DFT results

Task: estimate the GGA-PBEsol result for HfTiNbGe (space group P4mm) (remark: without LO-TO splitting).
Answer: ω_max(Γ) 252 1/cm

Task: estimate the GGA-PBEsol result for AlPt (space group P4/mmm) (remark: without LO-TO splitting).
Answer: ω_max(Γ) 229 1/cm

Task: estimate the GGA-PBEsol result for AlPd6Te (space group P4/mmm, tetragonal) (remark: without LO-TO splitting).
Answer: ω_max(Γ) 246 1/cm

Q: What does PBEsol+U give for a two-dimensional (2D) nanosheet of ZnCl2 (+1.5% biaxial strain in its plane) (remark: without LO-TO splitting)?
A: The ω_max(Γ) is 271 1/cm.

Task: estimate the rVV10 result for Bi4As2Te3 (space group P-3m1) (remark: without LO-TO splitting).
Answer: ω_max(Γ) 150 1/cm

Q: What does PET-OMat-S (machine-learned potential) give for Hf4Ir2Co (space group R-3m) (remark: without LO-TO splitting)?
A: The ω_max(Γ) is 161 1/cm.

Q: What does GGA-PBEsol give for Nb2TaC2 (space group C2/c) (remark: without LO-TO splitting)?
A: The ω_max(Γ) is 696 1/cm.

Q: What does SevenNet-l3i5 (machine-learned potential) give for Fe4Ni2GaPb (space group P-4m2) (remark: without LO-TO splitting)?
A: The ω_max(Γ) is 263 1/cm.

Task: estimate the PET-OMat-S (machine-learned potential) result for Zn4BiAs2 (space group P1, triclinic) (remark: without LO-TO splitting).
Answer: ω_max(Γ) 226 1/cm

Q: What does MACE-MPA-0 (machine-learned potential) give for WTa5Ag2 (space group P-4m2, tetragonal) (remark: without LO-TO splitting)?
A: The ω_max(Γ) is 122 1/cm.

Q: What does MACE-MPA-0 (machine-learned potential) give for Cd2Hg3S3Se2 (space group R-3m, rhombohedral) (remark: without LO-TO splitting)?
A: The ω_max(Γ) is 211 1/cm.

Q: What does MACE-MPA-0 (machine-learned potential) give for Mn2PdNiSb2 (space group R3m, rhombohedral) (remark: without LO-TO splitting)?
A: The ω_max(Γ) is 216 1/cm.